Simulation summary

HSE06 predicts that a Sc_{Cu} center in 2H-CuAlO₂ (No. 194) (substitution level 1/8) (remark: doubtful: it includes the strain energy of another functional's geometry) has a substitution energy E_sub of -0.47 eV.

SCAN0 predicts that ZnGa₂PoTe₃ (No. 8) has a calculated energy gap of 1.63 eV.

PBEsol gives the ordered Cd₀.₂₅Zn₀.₇₅Te (112̄0) surface (No. 160) (10.9 Å thick film) a VBM depth below vacuum of 5.19 eV.

r2SCAN gives the Au-Ag compound Au₅Ag (No. 65) (remark: doubtful) a density of states N(E) averaged over approximately EF ± 0.4 eV of 0.252 states/eV per atom.

r2SCAN predicts that Mo2Si (P-31m) has a density of states N(E) averaged over approximately EF ± 0.4 eV of 0.452 states/eV per atom.

r2SCAN gives the Au-Cd-Cu-Zn compound Au₁₆CdCu₁₁Zn₄ (No. 12) (remark: doubtful) a density of states N(E) averaged over approximately EF ± 0.4 eV of 0.297 states/eV per atom.

r2SCAN+D3(BJ)-ATM predicts that a sheet of MoVS3Se (Pm) (2 layers) has a cleavage energy of 0.35 J/m^2.

r2SCAN+D3(BJ) gives tantalum vanadium sulfide (Ta₃VS₁₀) (No. 6) a volume of 26.9 Å³/atom.

PBEsol predicts that a Br_{S} center (next to 3 Mg and 3 Pb) in Mg₂Pb₃S₃Se₂ (No. 12) (substitution level 1/9) has a substitution energy E_sub of 0.53 eV.

PBEsol predicts that a neutral Se-on-S antisite (site 1 of 3) in Ge7S3Se4 (Cm) (42-atom cell, from the pure elements) has a formation energy E_f of 0.08 eV.

r2SCAN+D3(BJ) predicts that tantalum niobium tungsten oxide (TaNb₂WO₈) (No. 44) has a volume of 12.0 Å³/atom.

HISS predicts that the (110) surface of Sc-Ru-Co compound Sc₂RuCo (No. 123) (4.4 Å thick film) (remark: doubtful: the cells may be in different spin or electronic states, so their differences needn't come from the stated change) has a net spin moment of 0.50 μB/atom.

HSE06 gives the Mg-La-Al compound Mg₃LaAl₈ (No. 143) a density of states N(E) averaged over approximately EF ± 0.4 eV of 0.346 states/eV per atom.

PBEsol predicts that a Cd_{Ga} center (8-fold site) in Sr-La-Ga compound SrLaGa₂ (No. 2) (substitution level 1/16) has a substitution energy E_sub of 0.64 eV.

r2SCAN gives palladium nickel telluride (Pd₂NiTe₆) (No. 12) a separation of the closest pair of atoms of 2.555 Å.

r2SCAN predicts that a neutral Si_{Te} center in Na₂SiTeO₆ (No. 146) (relative to the pure elements, supercell of 40 atoms) has a formation energy E_f of -1.23 eV.

HSEsol predicts that a 2D form of CrSeI (No. 59) (thickness of 2 layers) has a maximum atom-resolved spin moment of 3.139 Bohr magnetons.

rSCAN gives In2AlGa2P3S3 (Pmm2) (remark: doubtful: it includes the strain energy of another functional's geometry) a ΔE_mix vs. Pmm2 In₂Ga₃P₃S₃ and Pmm2 In₂Al₃P₃S₃ of 9.859 meV/atom.

HSE06 predicts that KICl₂ (No. 15) has a formation energy from the elements of -1.18 eV/atom.

HSE06 predicts that the V-W-Rh compound VW₃Rh₈ (No. 12) has a calculated energy gap of 0.00 eV.

HSE06 gives a (101̄0) slab of Ti-Cu compound TiCu₂ (film thickness ~7 Å) a density of states N(E) averaged over approximately EF ± 0.2 eV of 0.769 states/eV per atom.

HSE06 predicts that Mn substituting for Nb in NbPdCu4 (F-43m) (1 in 4) (remark: doubtful: it includes the strain energy of another functional's geometry) has a substitution energy E_sub of -0.68 eV.

rev-vdW-DF2 predicts that In₂Al₂SSe₃ (No. 6) has a formation energy from the elements of -0.68 eV/atom.

r2SCAN gives the Fe-Al compound Fe₂Al (No. 164) a net spin moment of 1.60 μB/atom.

HSE06 gives the (100) surface of YbAu2Si2 (I4/mmm) (4.3 Å film) (remark: doubtful: it includes the strain energy of another functional's geometry) a specific surface energy of 1.03 J/m^2.

r2SCAN+SOC predicts that the (101) surface of BaCaSb (P4/nmm) (12.9 Å film) has a specific surface energy of 0.49 J/m^2.

PBEsol predicts that a Bi_{Ge} center (site 2 of 6) in PbSi₅Ge₆ (No. 156) (substitution level 1/18) has a density of states N(E) averaged over approximately EF ± 0.4 eV of 0.276 states/eV per atom.

MS2 gives a 2D form of GaVCGe (remark: doubtful) a WF of 4.16 eV.

v2-sregTM gives a Ta_{V} center in 1T-VS₂ (substitution level 1/9) a density of states N(E) averaged over approximately EF ± 0.4 eV of 0.549 states/eV per atom, a DOS spin polarization near EF of 53.12 %, a net spin magnetisation per cell of 8.411 Bohr magnetons and a maximum atom-resolved spin moment of 1.080 Bohr magnetons.

HSE06 predicts that a neutral Hfᵢ center in Hf-Nb-Al compound Hf₂NbAl (No. 63) (cell size N_atoms = 32) has a density of states N(E) averaged over approximately EF ± 0.4 eV of 0.673 states/eV per atom.

mTASK predicts that a Sb_{Si} center in petedunnite (CaZnSi₂O₆) (No. 15) (substitution level 1/8) has a net spin magnetisation per cell of 0.997 Bohr magnetons and a maximum atom-resolved spin moment of 0.275 Bohr magnetons.

r2SCAN gives the (11-20) surface of Sr2ScBiO6 (R-3) (8.7 Å film) an electron affinity of 4.62 eV.